DFT results

LaNiIrGe<sub>2</sub> [P4/nmm, tetragonal]
functional: DFT (r2SCAN)
states at the Fermi level: 0.36 per eV per atom

Zn<sub>3</sub>Fe<sub>2</sub>(SeO<sub>3</sub>)<sub>6</sub> [P2<sub>1</sub>/c, monoclinic]
functional: r2SCAN+U
log moment slope with log volume: -0.01
hydrostatic bulk modulus: 51.9 GPa

BaMgNiGa<sub>2</sub> [P4/mmm, tetragonal]
functional: DFT (r2SCAN)
quadrupole coupling size (Mg): 16.8 MHz
highest NQR line (Mg): 5.04 MHz
field gradient Vzz (Ni): -0.87 ×10²¹ V/m²
field gradient's asymmetry (Ni): 0.00
quadrupole coupling size (Ni): 3.40 MHz
highest NQR line (Ni): 1.70 MHz

SrPdAuSn<sub>2</sub> [P4/nmm, tetragonal]
functional: DFT (r2SCAN)
width of hyperbolic range: 0.00 eV
mean interband ε2 from 800 to 2500 nm: 30

HoTmAg<sub>2</sub>Te<sub>4</sub> [Cmm2, orthorhombic]
functional: r2SCAN+rVV10 shifted to the HSE06 gap
remark: 4f levels left out
calculated onset above band gap: 0.53 eV
onset of direct absorption at 10 per μm: 2.56 eV
direct absorption at 589 nm: 2.6 per μm
efficiency of an ideal solar cell 0.5 μm thick by direct absorption: 19.0 %

ZrRhAu<sub>2</sub> [I4/mmm, tetragonal]
functional: DFT (r2SCAN)
resistivity times mean free path along worst axis: 27.4 ×10⁻¹⁶ Ω m²

CsRbSnSe<sub>3</sub> [C2/m, monoclinic]
functional: r2SCAN+rVV10
electron density of states mass: 1.3 m_e
effective density of conduction states at 300 K: 3.5e+19 per cm³
distance to the next conduction band: 0.08 eV
hole mass: 1.6 m_e
hole density of states mass: 5.2 m_e
effective density of valence states at 300 K: 2.9e+20 per cm³

TlFe<sub>2</sub>Se<sub>2</sub> [Cmcm, orthorhombic]
functional: DFT (r2SCAN)
hole mass (along c): 0.67 m_e
hole mass (along a): 11 m_e

LaMgGeF [P4/nmm, tetragonal]
functional: r2SCAN shifted to the HSE06 gap
refractive index at 589 nm (across c): 3.04
refractive index at 589 nm (along c): 5.08

Rb2PdI2Cl4 [I4/mmm]
functional: r2SCAN+rVV10
electrons per atom (filled shells, Cl 3p): 5.5
band centre from the valence band top (filled shells, Cl 3p): -2.44 eV

C<sub>8</sub>H<sub>20</sub>F<sub>4</sub>O<sub>4</sub>Te [P2<sub>1</sub>, monoclinic]
functional: r2SCAN+rVV10
electrons per atom (filled shells, C 2p): 2.9
band centre from the valence band top (filled shells, C 2p): -4.70 eV
electrons per atom (filled shells, H 1s): 0.8
band centre from the valence band top (filled shells, H 1s): -5.10 eV
electrons per atom (filled shells, O 2p): 4.5
band centre from the valence band top (filled shells, O 2p): -3.41 eV

Mg<sub>3</sub>PdCu [Cmcm, orthorhombic]
functional: DFT (r2SCAN)
formation energy: -0.3 eV per atom